Simulation summary

| Compound | Symmetry | Case | Theory | Remark | Electron affinity [eV] |
|---|---|---|---|---|---|
| TiBrCl(100) | P4/nmm, no. 129 | t_film = 11.0 Å | LDA | - | 4.0 |
| Mo3S4Te2 | - | V_S^{0} (site 3 of 4) in a sheet, 27-atom host supercell | HSE06 | doubtful | 3.5 |